* HgAu2Se2 [C2/m]: optB86b-vdW density 9.53 g/cm^3, formation energy with respect to competing phases 37 meV atom⁻¹
* CaSm2FeS5 [I4/mcm]: r2SCAN density 4.76 g/cm^3, formation energy with respect to competing phases 140 meV atom⁻¹, N(E_F) 0.08 per eV per atom
* Cu3AuIn [Pnma]: r2SCAN density 11.27 g/cm^3, formation energy with respect to competing phases 84 meV atom⁻¹, cohesive energy 3.53 eV/atom, N(E_F) 0.26 per eV per atom
* TbPt2Be2 [I4/mmm]: r2SCAN density 12.10 g/cm^3, formation energy with respect to competing phases 76 meV atom⁻¹, N(E_F) 0.40 per eV per atom
* Y2MnCo2 [Immm]: r2SCAN density 6.18 g/cm^3, formation energy with respect to competing phases 57 meV atom⁻¹, cohesive energy 4.27 eV/atom, N(E_F) 0.50 per eV per atom
* SiAs4Te8 [F-43m]: r²SCAN+rVV10 density 5.57 g/cm^3, formation energy with respect to competing phases 40 meV atom⁻¹, cohesive energy 2.84 eV/atom
* Nb3Sb2Te5 [I-43m]: r2SCAN density 7.96 g/cm^3, formation energy with respect to competing phases 4 meV atom⁻¹, cohesive energy 4.03 eV/atom
* Ba2IrO5 [Pnma]: r2SCAN density 7.53 g/cm^3, formation energy with respect to competing phases -19 meV atom⁻¹, cohesive energy 5.24 eV/atom
* Nb5N6 [P63/mcm]: revTPSS density 7.49 g/cm^3, N(E_F) 0.41 per eV per atom
* MgAu7 [Fm-3m]: r²SCAN+rVV10 density 16.96 g/cm^3, formation energy with respect to competing phases 30 meV atom⁻¹, cohesive energy 3.74 eV/atom, N(E_F) 0.31 per eV per atom
* GaPO4 [I-4], no spin: r2SCAN density 3.07 g/cm^3, cohesive energy 5.24 eV/atom [experiment: GaPO4 (trigonal (quartz form), P3121): density = 3.54 g/cm³ (X-ray density)]
* BaGa2SiSe6 [P1]: r2SCAN density 4.80 g/cm^3, formation energy with respect to competing phases 2 meV atom⁻¹, cohesive energy 3.81 eV/atom [experiment: BaGa2SiSe6 (trigonal, R3): density = 4.984 g/cm³ (calculated from X-ray cell)]
* Ir2Al [Pnma]: r2SCAN density 16.45 g/cm^3, formation energy with respect to competing phases 121 meV atom⁻¹, cohesive energy 6.52 eV/atom, N(E_F) 0.59 per eV per atom
* Ag2HgSiSeS3 [Cm]: r2SCAN density 5.56 g/cm^3, formation energy with respect to competing phases 29 meV atom⁻¹, cohesive energy 3.17 eV/atom
* Pb3SnTe4 [P4/mmm]: r²SCAN+rVV10 density 7.69 g/cm^3, formation energy with respect to competing phases 4 meV atom⁻¹, cohesive energy 3.26 eV/atom
* Rb16MgFe15F48 [Fmmm]: r²SCAN+U density 4.50 g/cm^3, formation energy with respect to competing phases 1 meV atom⁻¹
* Cs2NaGaP2 [Ibam]: r²SCAN+rVV10 density 4.07 g/cm^3, cohesive energy 2.76 eV/atom [experiment: Cs2NaGaP2 (phase not stated): density = 4.01 g/cm³ (orthorhombic, X-ray density)]
* GdTeI [Pmmn]: r2SCAN density 5.53 g/cm^3, formation energy with respect to competing phases 1 meV atom⁻¹, cohesive energy 4.16 eV/atom
* Mn8Al19 [Cm], no spin: r2SCAN density 4.23 g/cm^3, cohesive energy 3.55 eV/atom, N(E_F) 0.633 per eV per atom
* YMg4Ga2 [Cmmm]: r2SCAN density 3.58 g/cm^3, formation energy with respect to competing phases 28 meV atom⁻¹, cohesive energy 2.68 eV/atom, N(E_F) 0.37 per eV per atom
* TiMoTc [Cmcm]: r²SCAN+rVV10 density 8.91 g/cm^3, formation energy with respect to competing phases -6 meV atom⁻¹, cohesive energy 6.27 eV/atom, N(E_F) 0.44 per eV per atom
* CaPo [Fm-3m]: r2SCAN density 5.92 g/cm^3, formation energy with respect to competing phases -428 meV atom⁻¹, cohesive energy 3.77 eV/atom [experiment: density = 6.04 g/cm³ (halite type)]
* Hf2TiN3 [P-3m1]: r2SCAN density 11.30 g/cm^3, cohesive energy 7.18 eV/atom, N(E_F) 0.338 per eV per atom
* Er(OH)Se [P21/m]: r²SCAN+rVV10 density 6.85 g/cm^3, formation energy with respect to competing phases -14 meV atom⁻¹
* Hg3BeTe4 [P-43m]: r²SCAN+rVV10 density 7.44 g/cm^3, formation energy with respect to competing phases 28 meV atom⁻¹, cohesive energy 2.21 eV/atom
* Pd7Ag2 [P-31m]: r2SCAN density 11.51 g/cm^3, formation energy with respect to competing phases 14 meV atom⁻¹, cohesive energy 3.85 eV/atom, N(E_F) 1.04 per eV per atom
* beta-Li3PO4 [Pmn21]: r2SCAN density 2.51 g/cm^3, formation energy with respect to competing phases -151 meV atom⁻¹, cohesive energy 5.02 eV/atom [experiment: density = 2.46 g/cm³ (lithiophosphate, measured specific gravity)]
* V4Ge2C [Pmma]: r2SCAN density 6.67 g/cm^3, formation energy with respect to competing phases 207 meV atom⁻¹, cohesive energy 5.17 eV/atom, N(E_F) 0.74 per eV per atom
* U2PtAl3 [P63/mmc]: r2SCAN density 11.17 g/cm^3, formation energy with respect to competing phases -22 meV atom⁻¹, cohesive energy 5.16 eV/atom, N(E_F) 0.90 per eV per atom
* Tl3BO3 [P63/m]: r²SCAN+rVV10 density 8.26 g/cm^3, formation energy with respect to competing phases -38 meV atom⁻¹, cohesive energy 4.59 eV/atom
* CsZnP [P4/nmm]: r2SCAN density 4.72 g/cm^3, formation energy with respect to competing phases 39 meV atom⁻¹, cohesive energy 2.34 eV/atom
* CsCl2F [R3m]: r²SCAN+rVV10 density 3.49 g/cm^3, formation energy with respect to competing phases 33 meV atom⁻¹, cohesive energy 2.65 eV/atom